DFT (PBEsol) predicts that a neutral Si vacancy (V_{Si}) in PbSiGe2 in P3m1 (36-atom cell) has a density of states within about 0.4 eV of the Fermi energy of 0.219 states/eV per atom.